Relaxed structures from a DFT study of (benzene)(1,3-cyclohexadiene)ruthenium adsorbed on Ru(0001), with a quarter layer of O in hcp hollows (2×2)

They can include metastable forms and reference structures, such as a clean host or a free molecule. Learned potentials proposed many of the starting structures, and made any amorphous part.

A slab (C12H14O4Ru65), relaxed in r2SCAN+rVV10 with the first 32 atoms held:
95
Lattice="10.788 0 0 -5.394 9.3427 0 0 0 28" pbc="T T F"
Ru 0 1.557 5
Ru 2.697 1.557 5
Ru 5.394 1.557 5
Ru 8.091 1.557 5
Ru -1.349 3.893 5
Ru 1.349 3.893 5
Ru 4.045 3.893 5
Ru 6.743 3.893 5
Ru -2.697 6.229 5
Ru 0 6.229 5
Ru 2.697 6.229 5
Ru 5.394 6.229 5
Ru -4.045 8.564 5
Ru -1.349 8.564 5
Ru 1.349 8.564 5
Ru 4.045 8.564 5
Ru 1.349 0.779 7.126
Ru 4.045 0.779 7.126
Ru 6.743 0.779 7.126
Ru 9.44 0.779 7.126
Ru 0 3.114 7.126
Ru 2.697 3.114 7.126
Ru 5.394 3.114 7.126
Ru 8.091 3.114 7.126
Ru -1.349 5.45 7.126
Ru 1.349 5.45 7.126
Ru 4.045 5.45 7.126
Ru 6.743 5.45 7.126
Ru -2.697 7.786 7.126
Ru 0 7.786 7.126
Ru 2.697 7.786 7.126
Ru 5.394 7.786 7.126
Ru 0.004 1.539 9.204
Ru 5.403 1.553 9.22
Ru 1.336 3.92 9.247
Ru -2.687 6.229 9.219
Ru 2.695 6.226 9.221
Ru 2.708 1.528 9.261
Ru 8.096 1.532 9.268
Ru -1.35 3.92 9.252
Ru 4.076 3.906 9.255
Ru 6.722 3.901 9.278
Ru 0.018 6.196 9.281
Ru 5.402 6.207 9.268
Ru -4.016 8.574 9.273
Ru -1.372 8.576 9.272
Ru 1.376 8.573 9.276
Ru 4.025 8.58 9.268
Ru 2.692 3.1 11.28
Ru 8.094 3.103 11.305
Ru -0.024 3.169 11.269
Ru 0.008 7.776 11.275
Ru 5.394 7.793 11.267
Ru 1.436 0.734 11.372
Ru 3.977 0.725 11.362
Ru 6.823 0.725 11.367
Ru 9.375 0.728 11.354
Ru 5.379 3.205 11.358
Ru -1.281 5.419 11.352
Ru 1.275 5.376 11.43
Ru 4.134 5.414 11.354
Ru 6.663 5.412 11.358
Ru -2.695 7.876 11.367
Ru 2.702 7.879 11.365
O 5.395 1.553 12.492
O -2.692 6.231 12.508
O 2.728 6.267 12.504
O 0.08 1.651 12.613
Ru 1.334 3.128 13.431
H -1.689 3.464 13.575
H 9.096 1.038 14.115
C 8.266 3.025 14.132
H 3.697 4.555 14.126
H 3.758 2.047 14.437
H 7.256 4.907 14.37
C 8.285 1.668 14.464
C 7.251 3.852 14.618
C 2.875 4.038 14.609
H 1.535 5.708 14.566
C 2.912 2.625 14.793
C 1.632 4.674 14.88
H 1.626 0.956 15.188
C 7.28 1.135 15.26
C 1.706 2.038 15.253
C 6.261 3.316 15.431
H 7.286 0.078 15.501
C 6.271 1.96 15.744
H 5.477 3.954 15.821
H -0.27 4.547 15.829
C 0.76 4.245 16.037
H -0.168 2.285 16.242
C 0.833 2.722 16.28
H 5.489 1.545 16.37
H 1.063 4.8 16.934
H 1.22 2.506 17.284

A slab (C12H14O4Ru65), relaxed in r2SCAN+rVV10 with the first 32 atoms held:
95
Lattice="10.788 0 0 -5.394 9.3427 0 0 0 28" pbc="T T F"
Ru 0 1.557 5
Ru 2.697 1.557 5
Ru 5.394 1.557 5
Ru 8.091 1.557 5
Ru -1.349 3.893 5
Ru 1.349 3.893 5
Ru 4.045 3.893 5
Ru 6.743 3.893 5
Ru -2.697 6.229 5
Ru 0 6.229 5
Ru 2.697 6.229 5
Ru 5.394 6.229 5
Ru -4.045 8.564 5
Ru -1.349 8.564 5
Ru 1.349 8.564 5
Ru 4.045 8.564 5
Ru 1.349 0.779 7.126
Ru 4.045 0.779 7.126
Ru 6.743 0.779 7.126
Ru 9.44 0.779 7.126
Ru 0 3.114 7.126
Ru 2.697 3.114 7.126
Ru 5.394 3.114 7.126
Ru 8.091 3.114 7.126
Ru -1.349 5.45 7.126
Ru 1.349 5.45 7.126
Ru 4.045 5.45 7.126
Ru 6.743 5.45 7.126
Ru -2.697 7.786 7.126
Ru 0 7.786 7.126
Ru 2.697 7.786 7.126
Ru 5.394 7.786 7.126
Ru 5.401 1.55 9.22
Ru 0.011 1.56 9.211
Ru -2.689 6.223 9.217
Ru 2.7 6.23 9.222
Ru 4.011 8.574 9.25
Ru 2.711 1.53 9.264
Ru 8.086 1.54 9.251
Ru -1.319 3.901 9.269
Ru 1.323 3.901 9.271
Ru 4.075 3.898 9.268
Ru 6.719 3.909 9.273
Ru 0.005 6.196 9.275
Ru 5.397 6.207 9.272
Ru -4.013 8.57 9.256
Ru -1.372 8.576 9.271
Ru 1.381 8.56 9.274
Ru 1.442 0.726 11.345
Ru 6.799 0.744 11.341
Ru 9.363 0.755 11.32
Ru 2.697 3.111 11.264
Ru 8.097 3.116 11.265
Ru 0.005 7.779 11.27
Ru 5.368 7.821 11.282
Ru 3.968 0.73 11.363
Ru 0 3.186 11.378
Ru 5.396 3.207 11.367
Ru -1.261 5.39 11.368
Ru 1.271 5.394 11.367
Ru 4.124 5.395 11.358
Ru 6.666 5.406 11.363
Ru -2.689 7.869 11.359
Ru 2.714 7.867 11.421
O 5.385 1.56 12.508
O -2.681 6.218 12.486
O 2.688 6.162 12.511
O 0.031 1.465 12.559
H 5.652 7.808 13.29
Ru 4.241 9.047 13.637
H 6.85 0.314 13.919
H -3.387 9.341 14.323
H 8.523 2.172 14.409
C 6.009 7.696 14.404
C 7.743 0.128 14.505
H 2.225 7.316 14.533
H 4.883 5.876 14.583
C 8.651 1.175 14.819
C -3.644 8.406 14.81
C 2.778 8.165 14.925
C 5.722 6.449 14.965
C 9.82 0.754 15.522
H -0.144 1.462 15.568
C -2.85 7.905 15.83
C 6.523 5.953 15.983
H -1.978 8.459 16.155
C 3.28 8.027 16.349
H 6.299 4.988 16.423
C -3.163 6.682 16.421
H 3.712 7.038 16.501
C 4.31 9.121 16.671
H 5.288 8.677 16.865
H 2.414 8.092 17.019
H -2.532 6.287 17.208
H 9.428 0.325 17.581

The free adsorbate (C12H14Ru), relaxed in r2SCAN+rVV10:
27
C12H14Ru
Ru -0.684 0.74 -1.666
C 2.163 0.129 -0.648
C 1.019 -0.551 -1.109
C 0.765 -1.843 -0.614
C 1.533 -2.36 0.416
C 2.602 -1.634 0.936
C 2.921 -0.394 0.386
H 2.431 1.086 -1.083
H 0.71 -0.324 -2.218
H -0.063 -2.415 -1.016
H 1.299 -3.34 0.816
H 3.2 -2.044 1.741
H 3.772 0.162 0.762
C -0.691 0.962 1.282
C -1.683 -0.18 0.996
C -2.137 -0.125 -0.452
C -2.6 1.138 -0.977
C -1.741 2.233 -0.685
C -0.562 1.862 0.069
H -1.002 1.552 2.153
H 0.294 0.553 1.52
H -1.217 -1.145 1.198
H -2.562 -0.115 1.649
H -2.65 -1.015 -0.816
H -3.442 1.238 -1.655
H -1.899 3.216 -1.115
H 0.224 2.615 0.133

A slab (C12H14O4Ru65), relaxed in rev-vdW-DF2 with the first 32 atoms held:
95
Lattice="10.8452 0 0 -5.4226 9.3922 0 0 0 28.1484" pbc="T T F"
Ru 0 1.565 5.027
Ru 2.711 1.565 5.027
Ru 5.423 1.565 5.027
Ru 8.134 1.565 5.027
Ru -1.356 3.914 5.027
Ru 1.356 3.914 5.027
Ru 4.066 3.914 5.027
Ru 6.779 3.914 5.027
Ru -2.711 6.262 5.027
Ru 0 6.262 5.027
Ru 2.711 6.262 5.027
Ru 5.423 6.262 5.027
Ru -4.066 8.609 5.027
Ru -1.356 8.609 5.027
Ru 1.356 8.609 5.027
Ru 4.066 8.609 5.027
Ru 1.356 0.783 7.164
Ru 4.066 0.783 7.164
Ru 6.779 0.783 7.164
Ru 9.49 0.783 7.164
Ru 0 3.131 7.164
Ru 2.711 3.131 7.164
Ru 5.423 3.131 7.164
Ru 8.134 3.131 7.164
Ru -1.356 5.479 7.164
Ru 1.356 5.479 7.164
Ru 4.066 5.479 7.164
Ru 6.779 5.479 7.164
Ru -2.711 7.827 7.164
Ru 0 7.827 7.164
Ru 2.711 7.827 7.164
Ru 5.423 7.827 7.164
Ru 2.723 1.54 9.312
Ru 0.011 1.568 9.263
Ru 5.429 1.558 9.269
Ru 8.127 1.551 9.297
Ru -1.329 3.92 9.316
Ru 1.333 3.92 9.318
Ru 4.093 3.919 9.316
Ru 6.757 3.929 9.319
Ru 0.005 6.232 9.321
Ru 5.425 6.242 9.319
Ru -2.704 6.256 9.267
Ru 2.715 6.263 9.274
Ru -4.037 8.616 9.303
Ru -1.377 8.62 9.317
Ru 1.385 8.605 9.32
Ru 4.034 8.618 9.297
Ru 2.711 3.127 11.328
Ru 8.14 3.131 11.327
Ru 0.006 7.821 11.332
Ru 5.397 7.862 11.347
Ru 1.447 0.731 11.407
Ru 3.992 0.736 11.423
Ru 6.833 0.75 11.398
Ru 9.414 0.758 11.381
Ru -0.001 3.199 11.436
Ru 5.425 3.219 11.426
Ru -1.27 5.42 11.427
Ru 1.279 5.425 11.427
Ru 4.144 5.424 11.419
Ru 6.703 5.436 11.421
Ru -2.703 7.907 11.416
Ru 2.729 7.908 11.483
O 0.028 1.469 12.627
O 5.415 1.566 12.578
O 2.702 6.197 12.579
O -2.695 6.251 12.553
H 5.739 7.839 13.374
Ru 4.294 9.071 13.706
H 6.908 0.254 13.992
H -3.375 9.381 14.446
H 8.564 2.155 14.461
C 6.068 7.728 14.503
C 7.813 0.089 14.581
H 2.305 7.312 14.634
H 4.943 5.89 14.655
C 8.709 1.156 14.883
C -3.644 8.44 14.932
C 2.841 8.184 15.023
C 5.775 6.473 15.058
C 9.887 0.757 15.594
H -0.135 1.48 15.628
C -2.864 7.935 15.969
C 6.563 5.973 16.092
H -1.991 8.493 16.311
H 6.334 4.997 16.525
C 3.342 8.073 16.452
C -3.185 6.705 16.553
H 3.791 7.086 16.622
C 4.357 9.191 16.762
H 5.347 8.763 16.975
H 2.466 8.134 17.124
H -2.563 6.305 17.355
H 9.486 0.363 17.666

A slab (C12H14O4Ru65), relaxed in vdW-DF2 with the first 32 atoms held:
95
Lattice="11.1785 0 0 -5.5893 9.6809 0 0 0 29.0136" pbc="T T F"
Ru 0 1.613 5.181
Ru 2.795 1.613 5.181
Ru 5.589 1.613 5.181
Ru 8.384 1.613 5.181
Ru -1.398 4.034 5.181
Ru 1.398 4.034 5.181
Ru 4.191 4.034 5.181
Ru 6.987 4.034 5.181
Ru -2.795 6.455 5.181
Ru 0 6.455 5.181
Ru 2.795 6.455 5.181
Ru 5.589 6.455 5.181
Ru -4.191 8.874 5.181
Ru -1.398 8.874 5.181
Ru 1.398 8.874 5.181
Ru 4.191 8.874 5.181
Ru 1.398 0.807 7.384
Ru 4.191 0.807 7.384
Ru 6.987 0.807 7.384
Ru 9.782 0.807 7.384
Ru 0 3.227 7.384
Ru 2.795 3.227 7.384
Ru 5.589 3.227 7.384
Ru 8.384 3.227 7.384
Ru -1.398 5.647 7.384
Ru 1.398 5.647 7.384
Ru 4.191 5.647 7.384
Ru 6.987 5.647 7.384
Ru -2.795 8.068 7.384
Ru 0 8.068 7.384
Ru 2.795 8.068 7.384
Ru 5.589 8.068 7.384
Ru 5.597 1.604 9.547
Ru -2.789 6.452 9.54
Ru 0.017 1.619 9.55
Ru 2.796 1.58 9.608
Ru 8.36 1.596 9.571
Ru -1.361 4.047 9.598
Ru 1.37 4.046 9.606
Ru 4.22 4.039 9.607
Ru 6.964 4.049 9.602
Ru 0.007 6.423 9.61
Ru 5.588 6.417 9.585
Ru 2.8 6.461 9.552
Ru -4.16 8.886 9.612
Ru -1.42 8.891 9.604
Ru 1.44 8.881 9.616
Ru 4.17 8.876 9.593
Ru 9.701 0.818 11.717
Ru 2.787 3.219 11.67
Ru 8.399 3.226 11.656
Ru 0.021 8.067 11.677
Ru 5.626 8.057 11.708
Ru 1.507 0.749 11.812
Ru 4.109 0.758 11.772
Ru 7.074 0.76 11.771
Ru -0.002 3.344 11.793
Ru 5.596 3.331 11.78
Ru -1.299 5.585 11.777
Ru 1.315 5.594 11.782
Ru 4.281 5.577 11.766
Ru 6.896 5.603 11.762
Ru -2.778 8.166 11.768
Ru 2.829 8.193 11.835
O 5.591 1.612 12.914
O 2.791 6.421 12.912
O -2.772 6.452 12.903
O -0.012 1.557 13.028
Ru 4.962 9.391 13.907
H -1.054 8.281 14.308
H 4.949 6.455 14.514
H -3.854 7.004 15.011
C 5.2 7.377 15.024
C -0.459 8.188 15.21
H 5.528 0.622 15.339
H -0.679 6.046 15.31
H 3.093 7.836 15.442
C 4.125 8.148 15.534
H -3.355 9.219 15.517
C 6.575 7.424 15.684
C -0.259 6.926 15.784
C 0.084 9.335 15.805
C 0.231 0.167 15.959
H 0.458 1.212 16.145
C -4.203 8.867 16.112
C 4.463 9.441 16.067
H 9.267 0.449 16.353
H 6.543 6.765 16.563
C 0.482 6.811 16.967
C 0.816 9.216 16.992
H -3.861 8.877 17.156
H 0.642 5.838 17.414
H 6.817 0.42 17.464
C 1.015 7.957 17.572
H 1.586 7.867 18.489

A slab (C12H14O4Ru65), relaxed in rev-vdW-DF2 with the first 32 atoms held:
95
Lattice="10.8452 0 0 -5.4226 9.3922 0 0 0 28.1484" pbc="T T F"
Ru 0 1.565 5.027
Ru 2.711 1.565 5.027
Ru 5.423 1.565 5.027
Ru 8.134 1.565 5.027
Ru -1.356 3.914 5.027
Ru 1.356 3.914 5.027
Ru 4.066 3.914 5.027
Ru 6.779 3.914 5.027
Ru -2.711 6.262 5.027
Ru 0 6.262 5.027
Ru 2.711 6.262 5.027
Ru 5.423 6.262 5.027
Ru -4.066 8.609 5.027
Ru -1.356 8.609 5.027
Ru 1.356 8.609 5.027
Ru 4.066 8.609 5.027
Ru 1.356 0.783 7.164
Ru 4.066 0.783 7.164
Ru 6.779 0.783 7.164
Ru 9.49 0.783 7.164
Ru 0 3.131 7.164
Ru 2.711 3.131 7.164
Ru 5.423 3.131 7.164
Ru 8.134 3.131 7.164
Ru -1.356 5.479 7.164
Ru 1.356 5.479 7.164
Ru 4.066 5.479 7.164
Ru 6.779 5.479 7.164
Ru -2.711 7.827 7.164
Ru 0 7.827 7.164
Ru 2.711 7.827 7.164
Ru 5.423 7.827 7.164
Ru 0.004 1.548 9.255
Ru 2.721 1.538 9.308
Ru 8.139 1.543 9.315
Ru 5.43 1.562 9.269
Ru -1.358 3.941 9.299
Ru 1.343 3.939 9.296
Ru 4.097 3.927 9.301
Ru 6.758 3.92 9.324
Ru 0.016 6.231 9.329
Ru 5.429 6.242 9.316
Ru -2.702 6.263 9.269
Ru 2.709 6.259 9.273
Ru -4.04 8.621 9.32
Ru -1.378 8.621 9.319
Ru 1.38 8.619 9.323
Ru 4.048 8.625 9.315
Ru 2.711 3.117 11.34
Ru -0.028 3.182 11.336
Ru 0.008 7.817 11.337
Ru 5.422 7.836 11.329
Ru 1.437 0.741 11.434
Ru 4.002 0.731 11.422
Ru 6.858 0.731 11.425
Ru 9.427 0.736 11.413
Ru 8.135 3.12 11.361
Ru 5.408 3.22 11.416
Ru -1.291 5.449 11.414
Ru 4.153 5.443 11.414
Ru 6.701 5.443 11.417
Ru -2.71 7.917 11.426
Ru 2.714 7.917 11.426
Ru 1.283 5.404 11.489
O 5.426 1.563 12.56
O -2.709 6.268 12.575
O 2.74 6.297 12.573
O 0.072 1.659 12.693
Ru 1.356 3.115 13.496
H -1.724 3.404 13.662
H 3.706 4.587 14.234
H 8.954 0.986 14.267
C 8.282 3.043 14.279
H 3.819 2.063 14.512
H 7.425 5.013 14.499
C 8.214 1.693 14.648
C 2.885 4.041 14.704
H 1.502 5.692 14.679
C 7.353 3.962 14.785
C 2.951 2.623 14.867
C 1.624 4.649 14.982
H 1.691 0.912 15.231
C 1.75 2.003 15.314
C 7.206 1.26 15.509
C 6.356 3.525 15.656
H 7.141 0.205 15.785
H -0.283 4.478 15.941
C 6.28 2.176 16.012
C 0.761 4.183 16.137
H 5.632 4.237 16.056
H -0.142 2.196 16.302
C 0.858 2.654 16.352
H 5.491 1.835 16.686
H 1.064 4.73 17.049
H 1.248 2.423 17.36

A slab (C12H14O4Ru65), relaxed in vdW-DF2 with the first 32 atoms held:
95
Lattice="11.1785 0 0 -5.5893 9.6809 0 0 0 29.0136" pbc="T T F"
Ru 0 1.613 5.181
Ru 2.795 1.613 5.181
Ru 5.589 1.613 5.181
Ru 8.384 1.613 5.181
Ru -1.398 4.034 5.181
Ru 1.398 4.034 5.181
Ru 4.191 4.034 5.181
Ru 6.987 4.034 5.181
Ru -2.795 6.455 5.181
Ru 0 6.455 5.181
Ru 2.795 6.455 5.181
Ru 5.589 6.455 5.181
Ru -4.191 8.874 5.181
Ru -1.398 8.874 5.181
Ru 1.398 8.874 5.181
Ru 4.191 8.874 5.181
Ru 1.398 0.807 7.384
Ru 4.191 0.807 7.384
Ru 6.987 0.807 7.384
Ru 9.782 0.807 7.384
Ru 0 3.227 7.384
Ru 2.795 3.227 7.384
Ru 5.589 3.227 7.384
Ru 8.384 3.227 7.384
Ru -1.398 5.647 7.384
Ru 1.398 5.647 7.384
Ru 4.191 5.647 7.384
Ru 6.987 5.647 7.384
Ru -2.795 8.068 7.384
Ru 0 8.068 7.384
Ru 2.795 8.068 7.384
Ru 5.589 8.068 7.384
Ru 0.003 1.599 9.541
Ru 5.597 1.61 9.545
Ru -2.784 6.454 9.545
Ru 2.792 6.452 9.549
Ru 2.805 1.58 9.596
Ru 8.39 1.583 9.603
Ru 6.96 4.045 9.607
Ru -1.392 4.063 9.58
Ru 1.379 4.06 9.586
Ru 4.225 4.051 9.588
Ru 0.017 6.418 9.615
Ru 5.596 6.43 9.606
Ru -4.161 8.887 9.61
Ru -1.423 8.888 9.607
Ru 1.429 8.887 9.614
Ru 4.168 8.895 9.606
Ru 2.791 3.208 11.684
Ru 8.387 3.217 11.674
Ru -0.036 3.301 11.709
Ru 0.009 8.056 11.676
Ru 5.589 8.079 11.671
Ru 1.498 0.746 11.789
Ru 4.117 0.742 11.776
Ru 7.087 0.752 11.786
Ru 9.7 0.756 11.782
Ru 5.58 3.33 11.768
Ru -1.318 5.604 11.764
Ru 1.307 5.564 11.841
Ru 4.293 5.604 11.768
Ru 6.896 5.598 11.775
Ru -2.792 8.168 11.78
Ru 2.799 8.175 11.787
O 5.595 1.607 12.905
O -2.792 6.452 12.916
O 2.821 6.485 12.916
O 0.099 1.714 13.053
Ru 1.46 3.143 13.929
H -1.618 3.912 14.567
H 3.88 4.572 14.682
H 9.436 1.46 14.958
H 3.949 2.063 14.972
C 8.705 3.487 15.081
C 3.061 4.053 15.162
H 1.732 5.743 15.184
C 8.64 2.105 15.313
C 3.103 2.632 15.339
H 7.727 5.391 15.328
C 7.676 4.328 15.529
C 1.83 4.703 15.475
H 1.855 0.934 15.772
C 1.916 2.017 15.822
C 7.544 1.563 15.995
H 7.485 0.494 16.162
C 6.588 3.784 16.219
C 6.522 2.404 16.452
H -0.039 4.59 16.538
H 5.791 4.43 16.57
C 0.992 4.25 16.669
H 0.022 2.285 16.805
C 1.031 2.7 16.862
H 5.676 1.985 16.983
H 1.368 4.757 17.567
H 1.406 2.45 17.863
